DFT results

compound & symmetry & case & theory & remark & result \\
\hline
CaAg$_{2}$Se$_{2}$(10$\bar{1}$1) surface & No. 164 & atoms: as cut & band alignment in G0W0 (on r²SCAN's bands) & - & G0W0 ionization potential 4.98 eV; electron affinity χ at the G_0W_0 level 3.31 eV \\
SrTeO4 & Pbcn & (010) surface & band alignment in G0W0 (on r²SCAN's bands) & about 1.4 eV more on a face of like energy & G0W0 ionization potential 7.53 eV; depth of the G0W0 conduction band minimum below the vacuum level at the most stable surface 2.09 eV \\
ZnGaAsS(11$\bar{2}$0) surface & No. 160 & against: water & band alignment in G0W0 (on r²SCAN's bands) & - & G0W0 ionization potential 5.84 eV; electron affinity χ at the G_0W_0 level 4.13 eV; G0W0 driving force for photocatalytic hydrogen evolution at pH 7 -0.10 eV; E(O2/H2O) − E$_{VBM}$ (G0W0, pH 7) 0.59 eV; limiting driving force for water splitting at pH 7 on the most stable surface (G0W0) -0.10 eV \\
CsSmCdSe3 & Cmcm & (010) surface & band alignment in G0W0 (on r²SCAN's bands) & 4f levels left out & G0W0 ionization potential 4.38 eV; electron affinity χ at the G_0W_0 level 0.75 eV; G0W0 driving force for photocatalytic hydrogen evolution at pH 7 3.28 eV; E(O2/H2O) − E$_{VBM}$ (G0W0, pH 7) -0.88 eV; limiting driving force for water splitting at pH 7 on the most stable surface (G0W0) -0.88 eV \\
BaCd(SeO$_{3}$)$_{2}$(001) surface & No. 62 & - & G₀W₀@r²SCAN, with the vacuum from r²SCAN & - & G0W0 ionization potential 7.56 eV; electron affinity χ at the G_0W_0 level 1.83 eV \\
Rb$_{2}$LiYF$_{6}$(111) surface & No. 225 & - & G₀W₀@r²SCAN, with the vacuum from r²SCAN & about 1.4 eV more on a face of like energy & G0W0 ionization potential 10.19 eV; electron affinity χ at the G_0W_0 level -1.38 eV \\
KLiSi$_{2}$O$_{5}$(100) surface & No. 4 & - & band alignment in G0W0 (on r²SCAN's bands) & - & G0W0 ionization potential 7.11 eV; depth of the G0W0 conduction band minimum below the vacuum level at the most stable surface -1.42 eV \\
AgMg2AlS4 & I-42m & (101) surface & band alignment in G0W0 (on r²SCAN's bands) & - & G0W0 ionization potential 7.30 eV; depth of the G0W0 conduction band minimum below the vacuum level at the most stable surface 3.19 eV \\
Mg2CdZnO4 & I-42m & (110) surface & band alignment in G0W0 (on r²SCAN's bands) & - & G0W0 ionization potential 7.36 eV; depth of the G0W0 conduction band minimum below the vacuum level at the most stable surface 3.69 eV \\
germanium ditelluride (GeTe$_{2}$) & No. 122 & (101) facet & band alignment in G0W0 (on r²SCAN's bands) & - & G0W0 ionization potential 5.53 eV; electron affinity χ at the G_0W_0 level 4.57 eV \\
BiScO$_{4}$(101) surface & No. 13 & - & band alignment in G0W0 (on r²SCAN's bands) & about 1.3 eV less on a face of like energy & G0W0 ionization potential 8.02 eV; electron affinity χ at the G_0W_0 level 5.30 eV; hole barrier height from Si (G0W0, most stable facet) 2.09 eV \\